Calculated properties

Lu3ScGe4 in Cm (-1% biaxial strain in the (010) plane) was studied in DFT-PBEsol (remark: doubtful: the average over energy may be far from the value at the Fermi level itself, and can even change the other way), where its density of states within about 0.2 eV of the Fermi level equals 0.453 states/eV per atom. Within DFT-PBEsol, WAg in Pm-3m (at 6 GPa) is found to have a density of states within about 0.2 eV of the Fermi level of 1.201 states/eV per atom and a mean Fermi velocity of 3.975 10⁵ m/s.